Computed values

thermal ALD of Rh on Rh(100) from [RhCl(CO)2]2, then H2O, doses: 10 Pa for 2 s then 100 Pa for 10 s, with 5 s purges by a mean-field microkinetic model on rev-vdW-DF2 (worse than guessing on published processes) (remark: this model missed its lab check; the model has no sink for the precursor's carbon, so any that stays limits growth; saturation is unsure, as dense layers rebuild the surface; unlimited, CVD-like growth from an endless supply of gas) → net Rh growth per cycle (300 °C) 85 atoms/nm², net Rh growth per cycle (400 °C) 2600 atoms/nm²